Simulation summary

Crystal	Space group	System	Method	Formation energy [eV/atom]
KO2Y	No. 166	-	r2SCAN+rVV10	-3.07
EuS6Ta2	No. 14	-	r2SCAN	-1.40
lithium iron nitride	No. 72	-	r2SCAN	-0.41
Cu2Ga	No. 194	without spin polarization	r2SCAN	-0.07
CuGaGeP3	No. 2	-	r2SCAN+rVV10	-0.22
Cu2Ni3S4	No. 5	-	r2SCAN+rVV10	-0.33
As3LaLi6	No. 13	-	r2SCAN	-0.99
As2LaLi3	No. 164	-	r2SCAN+rVV10	-1.18